DFT results

Within DFT (r2SCAN), monoclinic Sc3NiGa (#12) is found to have an energy of formation of -0.48 eV/atom.
Within DFT (r2SCAN), antiperovskite La3InO is found to have an energy of formation of -1.60 eV/atom.
Within DFT (r2SCAN), orthorhombic NbSiSb (#62) is found to have an energy of formation of -0.39 eV/atom.
orthorhombic EuMgF4 (#36) was studied in DFT (r2SCAN), where its energy of formation equals -3.94 eV/atom.
Within DFT (r2SCAN), monoclinic K6Zn2O5 (#12) is found to have an energy of formation of -1.41 eV/atom.
rhombohedral Sc2CCl2 (#166) was studied in optB88-vdW, where its energy of formation equals -1.80 eV/atom.
orthorhombic EuNiC2 (#38) was studied in DFT (r2SCAN), where its energy of formation equals -0.28 eV/atom.
monoclinic LaTeI (#14) was studied in DFT (r2SCAN), where its energy of formation equals -1.82 eV/atom.
Within r2SCAN+rVV10, orthorhombic ZnBeTe2 (#26) is found to have an energy of formation of -0.48 eV/atom.
Within HSE06+D3, trigonal CdInIO6 (#150) is found to have an energy of formation of -0.94 eV/atom.
tetragonal PbHfO4 (#88) was studied in r2SCAN+rVV10, where its energy of formation equals -2.40 eV/atom.
cubic Ba3Ir4Sb4 (#217) was studied in r2SCAN+rVV10, where its energy of formation equals -0.56 eV/atom.